Calculated properties

Ru(0001)-(2×2) with 0.25 ML of O in hcp sites, W atom (in Cl4W; bonded to 4 Cl, and to O and 2 Ru of the surface) of reacted WCl6 (split into Cl4W (on O and Ru) and 2 × Cl (on Ru)), 0.99 nm⁻² coverage; RPBE ΔSCF on r²SCAN+rVV10 geometries (remark: its lab check passed, but had no case like this; its calibration, in a metal, may not carry over; other products may be lower; less sure for a transition metal in a compound); W 4f7/2 binding energy (referenced to the Fermi level, calibrated to one measured line) 32.76 eV
clean monoclinic ZrO₂(1̄11) slab, W atom (bonded to 6 F, and to O of the surface) of intact adsorbed WF6, 0.75 nm⁻² coverage; PBEsol ΔSCF on r²SCAN+rVV10 geometries (remark: its lab check passed, but had no case like this; its calibration, in a metal, may not carry over; at best metastable, as a reacted form is lower; less sure, as electrons probably drifted into a level that the hole pulls down; functionals disagree widely; less sure for a transition metal in a compound); BE(W 4f7/2) relative to E_vac of the surface prior to adsorption (single-line experimental calibration) 42.07 eV
W(110)-(2×1) with 0.5 ML of O in threefold hollow sites, surface W atom (bonded to O and 10 W, and to Cl of the adsorbate; 1.2 Å below the adsorbate-free surface's top heavy atom; one of 3 alike) beside the adsorbed product of the step HfCl4 → HfCl3* + Cl*, 0.88 nm⁻² coverage; PBEsol ΔSCF on r²SCAN+rVV10 geometries (remark: its lab check passed, but had no case like this; the product may have lower forms); W 4f7/2 binding energy (referenced to the Fermi level, calibrated to one measured line) 31.58 eV; W 4f7/2 CLS relative to the substrate component 0.19 eV
β-Si3N4(0001) with 6.0 NH2 and 6.0 NH per nm², W atom (in C8H20N3W; bonded to 3 N, and to N of the surface) of the adsorbed product of the step N-W(NtBu)2(NMe2)* + NH3 → N-W(NtBu)2(NH2)* + HNMe2 (earlier: W(NtBu)2(NMe2)2 binds at N-H and loses NMe2 as HNMe2), coverage 0.67 per nm²; r²SCAN ΔSCF on r²SCAN+rVV10 geometries (remark: its lab check passed, but had no case like this; its calibration, in a metal, may not carry over; the product may have lower forms; less sure for a transition metal in a compound); BE(W 4f7/2) relative to E_vac of the surface prior to adsorption (single-line experimental calibration) 37.47 eV